First-principles data

Crystal, System, Theory, Remark, Result
amorphous 3:1:1 indium-gallium-zinc oxide, metal with a share of the trapped electrons at interstitial H (charge -1; with two electrons trapped on metals), r²SCAN, "such values missed their lab check, which had only other elements; a learned potential made the glass; most sites may ionize in a larger cell; some sites aren't minima in HSE06; most sites include a lasting rearrangement of the glass; most sites are probably less stable than at charge +1", "mean magnitude of the ¹¹⁵In quadrupolar coupling constant C_Q over 38 sites where that atom is In 271 MHz; magnitude of the ¹¹⁵In NQCC C_Q, lowest of 38 In-occupied sites 108 MHz; largest ¹¹⁵In NMR quadrupolar coupling magnitude C_Q among 38 sites where the atom in question is indium 448 MHz; standard deviation (1σ) of the magnitude of the ¹¹⁵In quadrupolar coupling constant C_Q over 38 In sites 96 MHz; ¹¹⁵In NMR quadrupolar coupling magnitude abs(C_Q), averaged over the 13 sites with 3 In–O bonds each 313 MHz; ¹¹⁵In NMR quadrupolar coupling magnitude abs(C_Q), averaged over the 16 sites with 4 In–O bonds each 285 MHz"
amorphous 10:1:1 indium-gallium-zinc oxide, metal atom (of those within 4 Å) whose 1s level changes most at an O vacancy (charge +2), LAK on r2SCAN geometries, "such values missed their lab check, which had only other elements; a learned potential made the glass; some sites aren't minima in HSE06; some sites include a lasting rearrangement of the glass", "mean magnitude of the ¹¹⁵In quadrupolar coupling constant C_Q over 26 sites where that atom is In 268 MHz; magnitude of the ¹¹⁵In NQCC C_Q, lowest of 26 In-occupied sites 61 MHz; largest ¹¹⁵In NMR quadrupolar coupling magnitude C_Q among 26 sites where the atom in question is indium 541 MHz; standard deviation (1σ) of the magnitude of the ¹¹⁵In quadrupolar coupling constant C_Q over 26 In sites 112 MHz; ¹¹⁵In NMR quadrupolar coupling magnitude abs(C_Q), averaged over the 5 sites with 4 In–O bonds each 385 MHz; ¹¹⁵In NMR quadrupolar coupling magnitude abs(C_Q), averaged over the 19 sites with 5 In–O bonds each 251 MHz"
amorphous InGaZnO4, nearest metal to an H on metal at an O vacancy holding one H (charge -1; with two electrons trapped on metals), LAK on r2SCAN geometries, "such values missed their lab check, which had only other elements; a learned potential made the glass; most sites may ionize in a larger cell; some sites include a lasting rearrangement of the glass; most sites are probably less stable than at charge +1", "mean magnitude of the ¹¹⁵In quadrupolar coupling constant C_Q over 16 sites where that atom is In 292 MHz; magnitude of the ¹¹⁵In NQCC C_Q, lowest of 16 In-occupied sites 92 MHz; largest ¹¹⁵In NMR quadrupolar coupling magnitude C_Q among 16 sites where the atom in question is indium 448 MHz; standard deviation (1σ) of the magnitude of the ¹¹⁵In quadrupolar coupling constant C_Q over 16 In sites 89 MHz; average absolute quadrupolar coupling constant C_Q of In-115, 7 sites bonded to 4 O and 1 H 273 MHz; average absolute quadrupolar coupling constant C_Q of In-115, 7 sites bonded to 5 O and 1 H 279 MHz"